Computed values

Task: estimate the r2SCAN+rVV10 result for the band of the skeletal bend at CH bonded to two C and Ru (mixed with the antisymmetric Ru-C stretch of CH bonded to two C and Ru; the lower in wavenumber of 2 such; 2 modes per cell) at the reacting site after the step O-H* + RuCp2 → O-Ru(C5H5)* + CpH on hydroxylated α-cristobalite SiO2(101) (single silanols, 4.9 OH/nm²) (computational cell 1.6 nm² in area) (remark: such values missed their lab check in r2SCAN+rVV10; the product may have lower forms).
Answer: ν̃_harm of the band's lowest-wavenumber component 577 1/cm and harmonic wave number of the uppermost mode in the band 587 1/cm

Q: What does r2SCAN+rVV10 give for the band of the Si-Br stretch of Br bonded to Si (mixed with the motion of the slab's own bonds; 8 modes per cell) on Si(100)-(2×1) with the dangling bond of each dimer atom saturated by Br (computational cell 1.2 nm² in area) (remark: less sure, as it couples to atoms that were held)?
A: The ν̃_harm of the band's lowest-wavenumber component is 437 1/cm, the harmonic wave number of the uppermost mode in the band is 490 1/cm, the harmonic infrared absorption frequency for surface-normal polarisation is 490 1/cm and the harmonic wavenumber ν̃ probed by an in-plane electric field is 462 1/cm.

Task: estimate the r2SCAN+rVV10 result for the band of the rock of CH3 bonded to C (the 2nd highest in wavenumber of 3 such; 2 modes per cell) at the reacting site after the step N-H* + Hf(NEtMe)4 → N-Hf(NEtMe)3* + HNEtMe on β-Si3N4(0001) with 6.0 NH2/nm² and 6.0 NH/nm² (computational cell 1.5 nm² in area) (remark: such values missed their lab check in r2SCAN+rVV10; the product may have lower forms).
Answer: ν̃_harm of the band's lowest-wavenumber component 889 1/cm and harmonic wave number of the uppermost mode in the band 901 1/cm